DFT results

Compound & Symmetry & Functional & Result \\
\hline
He & Fm-3m & r²SCAN+rVV10 & average volume per atom 66 Å³ per atom \\
HfZrCTe & #164 & DFT (r2SCAN) & Hf 5d electron count per atom (filled states) 3.0; Zr 4d electron count per atom (filled states) 3.0; C 2p electron count per atom (filled states) 3.3; mean energy of the filled carbon 2p states measured from the Fermi level -3.63 eV; Te 5s electron count per atom (filled states) 1.6; mean energy of the filled tellurium 5s states measured from the Fermi level -12.66 eV \\